Ni<sub>3</sub>Zn<sub>3</sub>Ga (space group R-3m, #166) by r2SCAN => enthalpy of formation -0.25 eV per atom
MnZnGa<sub>2</sub> (space group P4/mmm, #123), substitutional Re on the Mn site, 1 in 8 by r2SCAN (remark: doubtful: it includes the strain energy of another functional's geometry) => substitutional energy 1.22 eV
CaLa2Pt2PdSn3 (space group Amm2) by HSE06 => calculated VBM–CBM gap 0.00 eV
PdCuZnAl (space group P4mm) by rev-vdW-DF2 (remark: doubtful: it includes the strain energy of another functional's geometry) => enthalpy of formation -0.44 eV per atom